## short-circuited TiN(111)/Hf0.5Zr0.5O2(001)/TiN(111) capacitor with a polar Pca2_1 film and Ti-terminated electrodes, 8 cation planes thick, ordered alloy, rock-salt TiN strained to fit the film, abrupt single-domain model, polarization counted from cubic fluorite, with 1 O removed for each outermost cation at its top interface, polarized away from the top interface
spin-polarized r2SCAN+rVV10 on geometries relaxed without spin results
remark: the same calculation in HSE06 missed its lab check; the film became distorted at an interface
electron barrier height for polarization directed toward the interface: 0.41 eV

## shorted FeCAP made of (001)-oriented Pca21 ZrO2 and Mo(110) electrodes, 8 cation planes thick, bcc Mo strained to fit the film, abrupt single-domain model, polarization counted from cubic fluorite, with 1/2 N added for each outermost cation at its top interface, polarized toward the top interface
LDA on r2SCAN+rVV10 geometries results
remark: the same calculation in HSE06 missed its lab check
Φn (P pointing away from the interface): 1.11 eV
electron barrier height for polarization directed toward the interface: 0.66 eV
p-type Schottky barrier with polarisation pointing away from the interface: 2.72 eV
p-type SBH (polarization into the interface): 3.17 eV

## shorted FeCAP made of (001)-oriented Pca21 Hf0.5Zr0.5O2 and W(110) electrodes, film 8 cation planes thick, ordered alloying, bcc W at the film's in-plane lattice constant, sharp monodomain, cubic fluorite reference for P, Ti monolayer substituting the top electrode's film-side first plane, polarization pointing from the top interface toward the bottom
RPBE on r2SCAN+rVV10 geometries results
remark: the same calculation in HSE06 missed its lab check
Φn (P pointing away from the interface): 1.00 eV
electron barrier height for polarization directed toward the interface: 1.83 eV
p-type Schottky barrier with polarisation pointing away from the interface: 3.17 eV
p-type SBH (polarization into the interface): 2.35 eV

## wurtzite-phase Al0.67Sc0.33N(0001) layer between two molybdenum (110) contacts held at the same potential, 8 cation planes thick, ordered alloy with zigzag chains of the rarer cation, bcc Mo strained to fit the film, abrupt single-domain model, with 1/3 N removed for each outermost cation at its top interface, polarized toward the top interface
PBEsol on r2SCAN+rVV10 geometries results
remark: the same calculation in HSE06 missed its lab check
Φn (P pointing away from the interface): 0.84 eV
electron barrier height for polarization directed toward the interface: 0.79 eV
p-type Schottky barrier with polarisation pointing away from the interface: 1.98 eV
p-type SBH (polarization into the interface): 2.03 eV

## short-circuited CoAl(110)/ZrO2(001)/CoAl(110) capacitor with a ferroelectric Pca2_1 film, film: 8 cation layers, single domain, electrodes: CsCl-type CoAl strained to film, interfaces: abrupt, polarization reference: cubic fluorite
PBEsol with a finer k-mesh on r2SCAN+rVV10 geometries results
remark: the same calculation in HSE06 missed its lab check; the electrode is strained by up to 6.5%; sensitive to spin
Φn (P pointing away from the interface): 0.90 eV
electron barrier height for polarization directed toward the interface: 1.96 eV
p-type SBH (polarization into the interface): 1.90 eV